Computed values

Crystal & Symmetry & Case & Functional & Remark & Surface energy [J/m²] & lab value \\
\hline
rock-salt CaO (001) surface & - & 14.2 Å film & LDA & - & 0.85 & CaO (Fm-3m): mean surface energy 1.37 J/m² (296 K, surface enthalpy from heat of dissolution of powder, heat of solution calorimetry) \\
α-quartz SiO$_{2}$ (0001) surface & No. 152 & 9.1 Å film & PBE & doubtful: it includes the strain energy of another functional's geometry & 2.19 & SiO2 (quartz, P3121): mean surface energy 0.78 J/m² (powder) \\
CaCoNiP$_{2}$ (100) surface & No. 119 & 5.7 Å film & PET-OMat-S (machine-learned potential) & - & 1.14 & - \\
MgCdS2 & P3m1 & (11-20) surface, 6.1 Å film & PET-OMat-S (machine-learned potential) & - & 0.44 & - \\
KBiO3 & R-3c & (11-20) surface, 6.0 Å film & SCAN & doubtful: it includes the strain energy of another functional's geometry & 0.68 & - \\
Cu3In2AlO6 & C2/m & (100) surface, 21.1 Å film & SCAN & doubtful: it includes the strain energy of another functional's geometry & 2.00 & - \\
InGaO$_{3}$ (0001) surface & No. 148 & 18.8 Å film & PBEsol & - & 1.19 & - \\
Ga$_{2}$Al$_{2}$GeO$_{8}$ (001) surface & No. 12 & 15.2 Å film & WC & doubtful: it includes the strain energy of another functional's geometry & 1.75 & - \\
delafossite PdCoO$_{2}$ (11-20) surface & No. 166 & 8.6 Å film & PBEsol & doubtful: it includes the strain energy of another functional's geometry & 1.77 & - \\
CuAlTe2 & I-42d & (110) surface, 8.6 Å film & PBE+D3(BJ) & doubtful: it includes the strain energy of another functional's geometry & 0.55 & - \\
Ti & Fm-3m & (111) surface, 14.2 Å film & revPBE & doubtful: it includes the strain energy of another functional's geometry & 1.77 & Ti (phase not stated): mean surface energy 1.69 J/m² (at the melting point) \\
CsSeO$_{4}$ (001) surface & No. 141 & 7.3 Å film & PBEsol & - & 0.10 & - \\
Al$_{2}$CS (11-20) surface & No. 160 & 6.9 Å film & PBE & - & 1.17 & - \\
TiGeO$_{4}$ (010) surface & No. 65 & 12.9 Å film & MACE-MPA-0+D3(BJ) (machine-learned potential) & - & 1.08 & - \\
ordered Cs$_{0.5}$Rb$_{0.5}$CuO$_{2}$ (010) surface & No. 38 & 7.6 Å film & PBEsol & - & 0.22 & - \\
ZrNbC$_{2}$ (11-20) surface & No. 166 & 4.8 Å film & r2SCAN & - & 3.45 & - \\
ilmenite CdSnO3 & R-3 & (11-20) surface, 5.5 Å film & PBEsol & - & 1.09 & - \\
γ-MoC (11-20) surface & No. 187 & 8.7 Å film & WC & doubtful: it includes the strain energy of another functional's geometry & 3.73 & - \\
rutile GeO$_{2}$ (100) surface & No. 136 & 11.1 Å film & MACE-MPA-0 (machine-learned potential) & - & 0.90 & - \\
rutile HfO$_{2}$ (100) surface & - & 12.0 Å film & LDA & doubtful: it includes the strain energy of another functional's geometry & 1.64 & - \\
zinc-blende ZnO (110) surface & - & 6.4 Å film & r2SCAN & - & 1.15 & - \\
brizziite (NaSbO$_{3}$) & - & (11-20) facet, 8.0 Å film & LDA & doubtful: it includes the strain energy of another functional's geometry & 1.32 & - \\
Ga2AlAs3 & P3m1 & (11-20) surface, 8.1 Å film & SCAN & doubtful: it includes the strain energy of another functional's geometry & 0.75 & - \\
TiTaC$_{2}$ (110) surface & No. 123 & 6.6 Å film & PET-MAD-S 1.6 (machine-learned potential) & - & 1.85 & - \\
HfZrSi2 & P21/c & (001) surface, 12.2 Å film & PET-OMat-S (machine-learned potential) & - & 2.00 & - \\
Ni2Cu5 & C2/m & (100) surface, 7.9 Å film & PBE & - & 1.86 & - \\
MgSiO3 & C2/m & (001) surface, 5.6 Å film & r2SCAN & - & 1.41 & - \\
ordered In$_{0.8}$Ga$_{0.2}$P$_{0.6}$Sb$_{0.4}$ (11-20) surface & No. 160 & 6.4 Å film & PET-MAD-S 1.6 (machine-learned potential) & - & 0.54 & - \\
β-ZrSi & Cmcm & (110) surface, 13.9 Å film & LDA & doubtful: it includes the strain energy of another functional's geometry & 2.82 & - \\
SnGe$_{2}$SeTe$_{2}$ (11-20) surface & No. 156 & 6.2 Å film & PBE & doubtful: it includes the strain energy of another functional's geometry & 0.32 & - \\
RuGe & Pm-3m & (110) surface, 17.2 Å film & PET-OMat-S (machine-learned potential) & - & 1.17 & - \\
rutile VO$_{2}$ (001) surface & No. 136 & 5.7 Å film & RPBE & - & 0.77 & - \\